With MACE-MPA-0 (machine-learned potential), we obtain for Ge6 V2 W1 [C222] a bulk modulus K of 167 GPa.
With PET-MAD-S 1.6 (machine-learned potential), we obtain for Re6 Si1 Ta3 V2 [Cmmm] a bulk modulus K of 218 GPa.
With r2SCAN+rVV10, we obtain for Cu2CrS4 [P-42m] a bulk modulus K of 33 GPa.
With PET-MAD-S 1.6 (machine-learned potential), we obtain for Ag3 Ba1 Ga4 Pd1 Sr1 [I2₁2₁2₁] a bulk modulus K of 60 GPa.
With DFT-r2SCAN, we obtain for Ga1 Mg2 Y3 [C2/m] a bulk modulus K of 52 GPa.
With DFT-PBEsol, we obtain for Al2 Au2 Zr1 [P4/nmm] a bulk modulus K of 137 GPa.
With DFT-PBEsol, we obtain for Al1 Ba2 Pd6 Sb1 [R3̄m] a bulk modulus K of 83 GPa.
With rVV10, we obtain for Ca1 Cl1 O1 [C2/m] a bulk modulus K of 32 GPa.
Calculations on Fe1 S6 Ta2 [Cm] with r2SCAN+D3(BJ) yield a bulk modulus K of 53 GPa.
With DFT-PBEsol, we obtain for BaAl2S2Se2 [Cccm] a bulk modulus K of 34 GPa.
Calculations on B4 Co5 Ni7 [P1] with PET-OMat-S (machine-learned potential) yield a bulk modulus K of 237 GPa.
With SevenNet-0 (machine-learned potential), we obtain for Cl6 Na1 Rb2 Y1 [Fm3̄m] a bulk modulus K of 19 GPa.
With PET-OMAD-S (machine-learned potential), we obtain for Ag1 Ga1 Mg1 Pt1 [F4̄3m] a bulk modulus K of 116 GPa.
With DFT-PBEsol, we obtain for Al2 Co1 Fe1 Mn2 [P4mm] a bulk modulus K of 192 GPa.
With DFT-PBEsol, we obtain for Ga1 Li1 Mn2 O6 [R3] a bulk modulus K of 192 GPa.
Calculations on Zr2FeSi2 [C2/m] with SevenNet-0 (machine-learned potential) yield a bulk modulus K of 156 GPa.
With DFT-HSE06, we obtain for K3Ag3SbAs [R3m] a bulk modulus K of 21 GPa.
With DFT-PBEsol, we obtain for Al2 C6 Hf1 Nb7 [P3m1] a bulk modulus K of 224 GPa.
Calculations on Al1 Nb1 Ni1 Ru1 [I4̄m2] with DFT-PBEsol yield a bulk modulus K of 217 GPa.
With DFT-PBEsol, we obtain for Cu3 Ir1 [P4/nmm] a bulk modulus K of 201 GPa.
With Stillinger-Weber (force field), we obtain for ordered Hg₀.₅Zn₀.₅S₀.₇₅Se₀.₂₅ [Cm] a bulk modulus K of 72 GPa.
Calculations on Ca6 Ni1 Sb2 [P6̄2m] with SevenNet-l3i5 (machine-learned potential) yield a bulk modulus K of 32 GPa.
Calculations on Cu21 Ge1 Si2 [Immm] with PET-MAD-S 1.6 (machine-learned potential) yield a bulk modulus K of 136 GPa.
With DFT-HSE06, we obtain for Au1 Ca2 Pd1 [Cmmm] a bulk modulus K of 51 GPa.
Calculations on As1 Ga3 In3 P2 Sb3 [P1] with MACE-MPA-0+D3(BJ) (machine-learned potential) yield a bulk modulus K of 58 GPa.
Calculations on half-Heusler TiIrAs [F-43m] with MACE-MPA-0 (machine-learned potential) yield a bulk modulus K of 195 GPa.
With MACE-MPA-0 (machine-learned potential), we obtain for As4 Zn1 [P2₁/c] a bulk modulus K of 50 GPa.
With PET-OMat-S (machine-learned potential), we obtain for C1 Mo1 S1 [Cmc2₁] a bulk modulus K of 217 GPa.
Calculations on Co2Ag2Cu [R3m] with SevenNet-l3i5 (machine-learned potential) yield a bulk modulus K of 147 GPa.
With DFT-PBEsol, we obtain for Fe1 Mn1 Sn1 Ta1 [F4̄3m] a bulk modulus K of 230 GPa.
Calculations on Al1 Au2 La2 [P4/mbm] with SevenNet-l3i5 (machine-learned potential) (remark: doubtful: it relaxed to a cell whose proportions differ from the given one's by over 8%) yield a bulk modulus K of 59 GPa.
Calculations on Ga1 Ge1 Mg4 Pt2 [P6̄m2] with DFT-PBEsol yield a bulk modulus K of 97 GPa.